First-principles data

GaN(10-10) terminated by one F per surface Ga atom and one H per surface N atom, recoil ejection of H from the surface, kick along the outward normal to the H atom, which has 1 H-N bond to the surface and lies 0.65 Å below the highest atom, 0.99 nm² cell at 0 K, one trajectory after a recoil of 5.469 eV by r²SCAN molecular dynamics -> restoring force on H at 1.79 fs 4.85 eV/Å, restoring force on H at 4.33 fs 2.53 eV/Å, restoring force on H at 8.36 fs 0.83 eV/Å, restoring force on H at 14.17 fs 0.28 eV/Å, restoring force on H at 21.49 fs 0.10 eV/Å